Within RPBE on rescaled r2SCAN geometries (VASP), substitutional Ir on the Au site at the (111) intrinsic stacking fault in Au (gold) (space group Fm-3m) (relative to the bulk site) (remark: not checked against measurements) is found to have a site energy (1.2 Å from the fault's middle, in hexagonal stacking) of 0.083 eV, a site energy (3.6 Å from the fault's middle, in cubic stacking) of 0.039 eV and a site energy (6.0 Å from the fault's middle, in cubic stacking) of 0.006 eV.
In the lab, TiN (Fm-3m) shows a work function of 3.74 eV. Within r2SCAN+rVV10 on rescaled PBEsol geometries, the (113) surface plane of TiN (titanium nitride) (space group Fm-3m) (unreconstructed, vicinal to N-terminated (111), most stable step-edge termination (PBEsol, mid-range chemical potentials), lowest-coordinated atom 3-fold N, deficit of 0.33 N atoms per period relative to bulk plus terraces) (remark: not checked against measurements) is found to have a work function of 4.5 eV.
Within B3LYP-D4/C-PCM, the fourth transition state in the aqueous oxidation of the Si-P bond of SiH2(OH)-PH2 (a cluster model of phosphorus-doped silicon) by peracetic acid (3 further explicit waters, etchant at 1 mol/L, multistep oxidation; at this point: Si-O forms) is found to have a Si-P distance (bond to the leaving group) of 2.286 Å, a magnitude of the imaginary frequency of 40 cm-1, a Si-O distance (forming bond) of 3.200 Å and an angle between the forming bond and the bond to the leaving group of 155 degrees.
Within DFT-r2SCAN, a Zn atom (bonded to 5 O; to 4 O without the defect; 2.65 Å from the defect) at interstitial H (charge -1; as a hydroxyl; nearest metals In at 2.5 Å, Zn at 2.7 Å, Zn at 2.7 Å, Zn at 2.7 Å and Zn at 2.7 Å) in amorphous indium gallium zinc oxide with an atomic ratio of In:Ga:Zn = 1:1:4 (remark: such values missed their lab check; a learned potential made the glass; metals trap two of the electrons, and in HSE06 such forms are almost never as stable as charge +1; includes a lasting rearrangement of the glass; the sign means little, as η is near 1) is found to have a quadrupole coupling C_Q of ⁶⁷Zn of 17.2 MHz and a field-gradient asymmetry η of 0.95.
Within ωB97M-V/SMD//B3LYP-D4, the wet-etch step in which HF in water breaks the Si-C bond of the SiCN cluster model Si(NH2)3-CH2SiH3 (3 additional explicit H₂O, etchant at 1 mol L⁻¹, associative reaction path) (remark: this method missed its lab check) is found to have a Gibbs energy of the reactant complex relative to the separated reactants (25 °C) of -3.5 kJ/mol, a Gibbs energy of the first transition state relative to the separated reactants (Si-F forms, 25 °C) of 8.7 kJ/mol, a Gibbs energy of the first intermediate relative to the separated reactants (adduct, 25 °C) of -42.9 kJ/mol, a Gibbs energy of the second transition state relative to the separated reactants (Si-O forms and H transfer, 25 °C) of 38.9 kJ/mol, a Gibbs energy of the second intermediate relative to the separated reactants (adduct, 25 °C) of -42.5 kJ/mol and a Gibbs energy of the third transition state relative to the separated reactants (Si-C breaks and H transfer, 25 °C) of 71.7 kJ/mol.
NH2 adsorbed on a free monolayer of MoS2 (coverage 0.72 per nm², intact) was studied in RPBE-D3//r2SCAN+rVV10 (remark: not checked against measurements), where its adsorption energy (negative if bound) equals -0.19 eV.
Within transition-state theory on RPBE//r2SCAN+rVV10, the reaction PH3(g) → PH2* + H* (dissociative adsorption; PH2 goes to the Si atom and H to the Sb atom) at the two atoms of one dimer (bare Si and bare Sb) on clean Si(001)-2×1 (2.36 nm² cell) (remark: r2SCAN+rVV10 missed its lab check on barriers) is found to have a log10 of the rate of crossing the barrier in s⁻¹ (from the gas at 1 Torr, per free site, 400 °C) of -2.9, a log10 of the rate of crossing the barrier in s⁻¹ (from the gas at 1 Torr, per free site, 600 °C) of -1.6, a log10 of the rate of crossing the barrier in s⁻¹ (from the gas at 1 Torr, per free site, 800 °C) of -0.8 and a log10 of the rate of crossing the barrier in s⁻¹ (from the gas at 1 Torr, per free site, 1000 °C) of -0.2.
Within r2SCAN+rVV10, polar orthorhombic (Pca21) ZrO2 with Al on 3.12% of the cation sites, Ga on 3.12% of the cation sites and compensating vacancies on 1.56% of the O sites (stress-free, one quasi-random Zr30AlGaO63 cell, uniform polarization reversal with the polar and spacer layers swapping roles) (remark: this method missed its lab check; real films switch at far lower fields) is found to have an intrinsic coercive field from the path's steepest slope (forward) of 5.8 MV/cm and an intrinsic coercive field from the path's steepest slope (backward) of 3.4 MV/cm.
Pb on Si's site in diamond cubic Si (space group Fd-3m) (neutral, 1e20 defects/cm³) was studied in r2SCAN + T-matrix and Boltzmann transport (remark: this method missed its lab check), where its mean phonon-defect scattering rate from the force-constant change alone (1 THz) equals 0.011 ns⁻¹, its mean phonon-defect scattering rate from the force-constant change alone (1.5 THz) equals 0.058 ns⁻¹, its mean phonon-defect scattering rate from the force-constant change alone (2 THz) equals 0.22 ns⁻¹, its mean phonon-defect scattering rate from the force-constant change alone (3 THz) equals 3.6 ns⁻¹, its mean phonon-defect scattering rate from the force-constant change alone (4 THz) equals 60 ns⁻¹ and its mean phonon-defect scattering rate from the force-constant change alone (6 THz) equals 37 ns⁻¹.
An O atom (bonded to 2 In and 2 Zn; 3.25 Å from the defect) at an O vacancy (charge 0; the missing O was bonded to 2 In, 1 Ga and 1 Zn; nearest metals Ga at 1.8 Å, In at 2.1 Å, In at 2.1 Å, Zn at 2.5 Å and Ga at 3.5 Å) in amorphous indium gallium zinc oxide with an atomic ratio of In:Ga:Zn = 5:1:3 was studied in HSE06 on r2SCAN geometries (remark: such values missed their lab check; a learned potential made the glass), where its quadrupole coupling C_Q of ¹⁷O equals 2.04 MHz.
RP Sr4Ti3O10 ((001) film at +0.5% biaxial strain, space group Cmc21, the ideal Ruddlesden-Popper cell's axes a ≤ b) was studied in DFT-PBEsol (remark: the same calculation in r2SCAN+rVV10 missed its lab check; functionals disagree on whether it's polar; the cell is polar, so this may be a frozen ferroelectric's response; its symmetry isn't settled; r2SCAN+rVV10 missed a lab check of how strain shifts anatase's soft mode), where its soft-mode frequency along a equals 39 cm-1, its soft-mode frequency along b equals 39 cm-1, its soft-mode frequency along c equals 173 cm-1, its soft-mode share of the ionic permittivity along a equals 0.62, its soft-mode share of the ionic permittivity along b equals 0.62 and its soft-mode share of the ionic permittivity along c equals 0.32.
Within r2SCAN+rVV10, a polar o-phase (Pca21) HfO2 (011) film with 8 layers of metal ions and vacuum on both sides (polar c axis, 37 Å² surface cell with 1 H2O adsorbed per face and 1 H⁺ moved from the P+ face to the P− face) (remark: not checked against measurements) is found to have a mean cation Bader charge in cation layer 7 (counted from the polarization's positive face) of 2.67 e and a mean cation Bader charge in cation layer 8 (counted from the polarization's positive face) of 2.63 e.